Computed values

| crystal | symmetry | case | functional | electron effective mass [m0] |
|---|---|---|---|---|
| mullite-type PbAlO4B | - | - | HSE06 with spin-orbit coupling where it matters, over all directions | 1.10 |
| orthorhombic TiGeO4 | No. 65 | - | r2SCAN, without spin-orbit coupling, over all directions | 0.69 |
| hexagonal NiSrO3 | - | - | r2SCAN+U+rVV10, without spin-orbit coupling, over all directions | 1.63 |
| rhombohedral SnLa2CaO6 | No. 148 | - | r2SCAN, without spin-orbit coupling, over all directions | 0.86 |
| scheelite-type CaSeO4 | - | - | r2SCAN | 0.60 |
| Sr2Sb2O7 weberite | - | - | HSE06 with spin-orbit coupling where it matters, over all directions | 0.34 |
| rhombohedral SmTlS2 | No. 166 | - | r2SCAN, without spin-orbit coupling, over all directions | 0.90 |
| monoclinic LaKSiS4 | No. 4 | - | r2SCAN, without spin-orbit coupling, over all directions | 1.77 |
| tetragonal Zr3MgBa2O9 | No. 123 | - | r2SCAN+rVV10, without spin-orbit coupling, over all directions | 0.97 |
| zircon-type VLuO4 | No. 141 | - | HSE06 with spin-orbit coupling where it matters, over all directions | 1.16 |
| PrMnO4 | P21/c | - | r2SCAN+rVV10 | 3.98 |
| chalcopyrite GaAgS2 | No. 122 | - | r2SCAN, without spin-orbit coupling, over all directions | 0.19 |
| rhombohedral AgCSO3F3 | No. 148 | carriers: electrons | HSE06 with spin-orbit coupling where it matters, over all directions | 1.20 |
| olivine-type Mg2SiS4 | Pnma | - | r2SCAN, without spin-orbit coupling, over all directions | 0.47 |
| monoclinic Zr4Bi2O11 | No. 15 | - | HSE06 with spin-orbit coupling where it matters, over all directions | 1.13 |
| rhombohedral CdHgTeS | No. 160 | carriers: electrons | HSE06 without spin-orbit coupling, over all directions | 0.07 |